Calculated properties

Within HSE06+D3(BJ)//r²SCAN+rVV10, a single Sn adatom on α-cristobalite SiO2(101) with 4.9 F per nm² (unreacted with the surface) (remark: the same calculation in r2SCAN+rVV10 missed its lab check) is found to have an adatom adsorption energy vs. free atom, sign chosen so that positive means bound of 0.36 eV.

Within r²SCAN+rVV10, HCl on p(2×2)-O/Ir(111), 0.25 ML O in fcc hollows (coverage 0.98 per nm², intact) (remark: not checked against measurements; at best metastable, as a reacted form is lower in r2SCAN+rVV10) is found to have an adsorbate binding energy E_b (more negative = stronger binding) of -0.63 eV.

the reaction MoBr4* + SiH3* → MoBr3* + SiH3Br* on the Si-terminated Mo3Si(110) surface was studied in rev-vdW-DF2 (remark: this method missed its lab check; only an estimate, as no saddle converged), where its activation barrier from reactants adsorbed at infinite separation equals 0.96 eV.

Within HSE06 hybrid DFT, polar orthorhombic ZrO2 with both Si substitution (6.25% of cation sites) and uncompensated O-site vacancies (3.12% of O sites) (stress-free, one quasi-random Zr30Si2O62 cell) (remark: not checked against measurements) is found to have a Hill-averaged bulk modulus of 190 GPa and a shear modulus G (VRH) of 85 GPa.

A C atom (bonded to 3 C, and to Ti of the surface) of intact adsorbed benzaldehyde on bare (100) face of TiN (coverage 0.86 per nm²) was studied in r²SCAN ΔSCF on r²SCAN+rVV10 geometries (remark: not checked against measurements), where its core-level C 1s binding-energy shift (relative to C bonded to 3 C in gaseous benzaldehyde, after adding the adsorbate-free surface's work function) equals -2.98 eV, its initial-state part of the C 1s shift (relative to C bonded to 3 C in gaseous benzaldehyde, after adding the adsorbate-free surface's work function) equals -0.55 eV and its final-state (screening) part of the C 1s shift (relative to C bonded to 3 C in gaseous benzaldehyde, after adding the adsorbate-free surface's work function) equals -2.43 eV.

the gas-phase dissociative ionization e⁻ + InH2(OSiMe3) → InH(OSiMe3)⁺ + H + 2 e⁻ was studied in r²SCAN-D4//ωB97X-D3(BJ) (remark: not checked against measurements), where its thermochemical reaction threshold ΔE(0 K) equals 9.59 eV.

Within dielectric-dependent range-separated hybrid r²SCAN, substitutional defect Mg_Mo in an unsupported 2H-MoS2 sheet one monolayer thick (remark: such values missed their lab check) is found to have a (-/2-) thermodynamic transition level above the valence band edge of 2.49 eV, a (-/2-) thermodynamic transition level below the conduction band edge of 0.27 eV and a vacuum-referenced (-1/-2) charge transition level of -4.17 eV.

Within rev-vdW-DF2, AlH3(N(CH3)3) adsorbed on Al/Ni-terminated NiAl(110) precovered with 8.5 CO per nm² (0.94 nm² cell) is found to have a longest aluminum-hydrogen bond length in the adsorbate of 1.73 Å.

TiO2:Ca,H (rutile, 1 Ca_Ti + 2 H_i in 16 f.u.) (lowest arrangement found, stress-free, space group P1, the ideal rutile cell's axes a ≤ b, single domain at 0 K and fixed strain) was studied in DFT (PBEsol) (remark: the same calculation in r2SCAN+rVV10 missed its lab check; the rutile cell can't hold a distortion that may lower it; undoped rutile TiO2 comes out much too soft), where its smallest principal value of the zero-frequency dielectric tensor equals 99.5, its second-largest principal static dielectric constant equals 129 and its highest principal value of the static permittivity tensor equals 198.

CH3CH2OH* on Ru(0001) was studied in rev-vdW-DF2, where its minimum adsorbate–surface O–Ru distance equals 2.27 Å, its longest carbon-hydrogen bond length in the adsorbate equals 1.11 Å, its adsorbate C–C bond length equals 1.51 Å, its internal C-O bond length of the adsorbate equals 1.46 Å and its internal O-H bond length of the adsorbate equals 0.98 Å.

Within ωB97M-V/SMD//B3LYP-D4, the oxidation of Si(GeH3)(OH)2–GeH3 (SiGe model cluster) at the Si–Ge bond by CH3COOOH(aq) (3 further explicit waters, etchant at 1 mol/L, multistep oxidation) (remark: this method missed its lab check; ωB97M-V's barriers for Ge and SiGe are far above those from measured etch rates) is found to have an effective activation Gibbs energy at 25 °C (maximum rise above the lowest preceding minimum, reactants included) of 73.5 kJ mol⁻¹, a log10 of the Eyring rate constant per bond (s⁻¹) at 25 °C and 1 M etchant of -0.1 and a log k_2 (Eyring, per bond, k_2 in M⁻¹ s⁻¹, 25 °C, infinite dilution) of -0.1.

Sb substituting for Si at the coincidence interface of tetragonal WSi2(110) with Si-terminated 3C-SiC(111) (one solute atom per 0.71 nm², matched at 4:9 surface cells, rotated by 0.2°, SiC strained by -1.7% and -2.5%) was studied in r2SCAN meta-GGA (remark: not checked against measurements; an idealized interface, with no sites tried inside the SiC), where its ΔE_FS of a substitutional solute, bulk WSi2 site to WSi2 fracture surface (negative if bound) equals -3.10 eV.

Within PBEsol on r²SCAN+rVV10 geometries, (Al, Nb) co-doped CaTiO3 perovskite (1 Al and 1 Nb on Ti sites per 8 f.u.) (lowest arrangement found, stress-free, space group P-1, pseudocubic axes a ≤ b ≤ c) (remark: not checked against measurements) is found to have an average Born effective charge of Al along the a axis of 3.92 e, a mean Al BEC along b of 3.88 e, an average dynamical effective charge of aluminum in the c direction of 3.93 e, an average Born effective charge of Nb along the a axis of 7.87 e, a mean Nb BEC along b of 7.79 e and an average dynamical effective charge of niobium in the c direction of 7.98 e.

Within DD-r²SCAN, a vacancy on the hafnium sublattice in tetragonal HfSiO4 [No. 141] (net spin 1 μB at charge +1 and 0 μB at charge 0) is found to have a configuration coordinate displacement ΔQ for the +1/0 transition of 2.67 amu^½ Å and a largest atom displacement on changing charge state, +1/0 of 0.17 Å.

An O atom (bonded to 2 In and 2 Zn at 1.90 to 2.23 Å) in a-InGaZnO4 obtained at a quenching rate of 270 K ps⁻¹ (defect-free, quenched sample 7) was studied in r2SCAN meta-GGA (remark: such values missed their lab check; a learned potential made the glass), where its ¹⁷O quadrupolar coupling constant C_Q equals 2.59 MHz and its electric-field-gradient (EFG) asymmetry η equals 0.55.

Nb substituting for W in an isolated 2H-WSe2 monolayer biaxially stretched by 4% was studied in dielectric-dependent range-separated hybrid r²SCAN (remark: such values missed their lab check), where its (0/-) thermodynamic transition level above the valence band edge equals 0.83 eV, its (0/-) thermodynamic transition level below the conduction band edge equals 1.13 eV and its vacuum-referenced (0/-1) charge transition level equals -5.02 eV.

Within r²SCAN + transition-state theory with a kT/h prefactor, a Si₂O≡Si• centre near the interface of SiO2 on Si0.75Ge0.25(001) pseudomorphically strained to Si (0.7 Å into the Si0.75Ge0.25 from interface 2, total charge +1, reaction: Si-H → bare Si + H in a nearby bond) (remark: one path at one site in one model; the same calculation in HSE06 missed its lab check) is found to have a log10(k_reverse [s⁻¹]) at 125 °C, incl. ZPE of 4.5 and a log10(k_reverse [s⁻¹]) at 400 °C, incl. ZPE of 8.2.

Within r²SCAN ΔSCF on r²SCAN+rVV10 geometries, a Cl atom (in Cl3Hf; bonded to Hf, and to Hf of the surface; one of 2 alike) of the adsorbed product of the step HfCl4 → HfCl3* + Cl* on pristine (-111) facet of m-HfO2 (coverage 0.76 per nm²) (remark: not checked against measurements; the product may have lower forms) is found to have a Cl 2p3/2 core-electron binding energy shift (ΔCEBE) relative to Cl bound to Hf in an isolated HfCl4 molecule of -2.19 eV, an initial-state component of the Cl 2p3/2 binding energy shift with respect to Cl bound to Hf in gaseous HfCl4 of -0.94 eV and a core-hole screening part of the Cl 2p3/2 CLS relative to Cl bonded to Hf in an isolated HfCl4 molecule of -1.25 eV.

an Nb(110) substrate with a pseudomorphic Ag coating was studied in RPBE (remark: the same calculation in r2SCAN+rVV10 missed its lab check on wetting), where its differential formation energy per atom of monolayer 1, unstrained bulk metal reference (wetting if negative) equals -0.42 eV, its ΔE per atom for adding monolayer 2 from unstrained bulk metal equals -0.07 eV, its ΔE per atom for adding monolayer 3 from unstrained bulk metal equals 0.04 eV, its first-monolayer wetting energy per unit area relative to the bulk metal (negative = wetting) equals -0.85 J/m2, its cohesive energy per atom of the first monolayer on the substrate, including film–substrate bonding, vs. free atoms (positive = bound) equals 2.43 eV and its energy cost per atom of placing the first monolayer in the second layer, with the substrate's top layer above it equals 1.20 eV.

Within rev-vdW-DF2//r²SCAN+rVV10, C2H4 on the fluorinated rutile TiO2(110) surface carrying 5.2 terminal and 5.2 bridging F atoms per nm² (coverage 0.87 per nm², intact) (remark: not checked against measurements; depends on the slab's thickness; the surface is metastable, as it has a lower form) is found to have an adsorbate binding energy E_b (more negative = stronger binding) of -0.20 eV.

Within transition-state theory on PBE0-D3(BJ), the gas-phase reaction SiH3(NSi2H6) + NH3 → SiH3(NH2) + disilazane (NSi2H6: disilylamido) (remark: not checked against measurements; the barrier from the reactants' complex may be much higher) is found to have a log10 of the rate per molecule in s⁻¹ at a co-reactant partial pressure of 100 Pa and 200 °C of -9.6, a log10 of the rate per molecule in s⁻¹ at a co-reactant partial pressure of 100 Pa and 300 °C of -7.5 and a log10 of the rate per molecule in s⁻¹ at a co-reactant partial pressure of 100 Pa and 400 °C of -6.0.

Within DD-r²SCAN, Mo on In's site in bixbyite In2O3 [Ia-3] (on the In site with 6 O neighbours at a mean 2.19 Å, net spin 1 μB at charge +2 and 2 μB at charge +1, in a metastable form at charge +2) (remark: from an extrapolated curve; such barriers missed their lab check, and real ones can be far lower) is found to have a classical e⁻ capture barrier (CCD curve crossing, q_initial = +2) of 0.00 eV.

gaseous SiH2(C2H4) (name: (ethylene)dihydridosilicon) was studied in binary-encounter-Bethe (BEB) theory on Hartree-Fock orbitals with an ωB97M-V threshold (remark: not checked against measurements), where its total ionisation cross section σ_ion for 10 eV electrons equals 0.135 Å², its total ionisation cross section σ_ion for 12 eV electrons equals 0.587 Å², its total ionisation cross section σ_ion for 15 eV electrons equals 1.64 Å², its total ionisation cross section σ_ion for 20 eV electrons equals 3.76 Å², its total ionisation cross section σ_ion for 30 eV electrons equals 6.83 Å² and its total ionisation cross section σ_ion for 50 eV electrons equals 9.07 Å².

A carbon dopant on an oxygen site next to a nitrogen dopant on an oxygen site in alpha-Al2O3 [No. 167] (charge +2, spin 1/2, about C1 symmetry, nucleus: O with 1 C at 1.49 Å and 3 Al at 1.87 to 2.09 Å, 1.49 Å from the atom with the most spin) was studied in DD-PBE0 on HSE06 geometries, where its isotropic hyperfine interaction with the oxygen-17 nucleus equals -7.83 MHz, its anisotropic ¹⁷O hyperfine coupling constant b (A∥ = a + 2b) equals -9.93 MHz, its e²qQ/h for ¹⁷O equals -7.68 MHz and its spin density integrated over the atom's Voronoi cell equals 0.050 electrons.